formula	system	theory	remark	result
Si4O5N2 in the amorphous state	reaction Si-N + H2 → Si-H + H-N of one molecule with one Si-N bond, at one 1.84 Å bond picked for a low transition state and for a low product, with the attacked Si bonded to 3 O and 1 N, and the leaving N to 3 Si at angles of 110° and 142° to the bond, with the molecule beside it, before it reacts	r2SCAN+rVV10	a learned potential made the glass	q_Bader(attacked Si) 3.19 e; atoms-in-molecules (AIM) net charge of the leaving nitrogen -2.26 e; Bader charge q of the attacking H from the incoming molecule 0.03 e; atoms-in-molecules (AIM) net charge of the transferred hydrogen -0.04 e
hydrogenated amorphous silicon carbide (SiC:H) with 42% H (modelled as Si40C44H60)	reaction Si-C + CH3OH → Si-OCH3 + H-C of one molecule with one Si-C bond, at one 1.86 Å bond picked as typical, with the attacked Si bonded to 1 H and 3 C, and the leaving C to 4 Si at angles of 95°, 104° and 109° to the bond, before the molecule comes	r2SCAN+rVV10	the glass is a bond-switching model	q_Bader(attacked Si) 2.76 e; atoms-in-molecules (AIM) net charge of the leaving carbon -2.66 e
amorphous SiOCN (hydrogen content 11 at.%, cell composition Si40O40N18C10H14)	reaction Si-C + HCl → Si-Cl + H-C of one molecule with one Si-C bond, at one 1.88 Å bond picked as typical, with the attacked Si bonded to 2 O, 1 N and 1 C, and the leaving C to 4 Si at angles of 105°, 111° and 122° to the bond, at the transition state	r2SCAN+rVV10	the glass is a bond-switching model; the highest of 2 saddles; a higher saddle may lie on the way	q_Bader(attacked Si) 3.05 e; atoms-in-molecules (AIM) net charge of the leaving carbon -1.92 e; net Bader charge on the reacting molecule's Cl -0.74 e; atoms-in-molecules (AIM) net charge of the transferred hydrogen -0.13 e